Calculated properties

Compound	Space group	System	Functional	Remark	Surface energy [J/m2]
Ba2Zn2SiSn(11-20)	P-6m2, No. 187	9.0 Å thick	LDA	doubtful: it includes the strain energy of another functional's geometry	0.92
wolframite-type magnesium tungstate(001)	P2/c, No. 13	4.9 Å thick	PET-OMat-S (machine-learned potential)	-	0.99
CaMgAu2(110)	P4/mmm, No. 123	4.8 Å thick	PET-OMAD-S (machine-learned potential)	-	0.66
CaTaIr(100)	P4/nmm, No. 129	11.1 Å thick	PET-MAD-S 1.6 (machine-learned potential)	-	1.69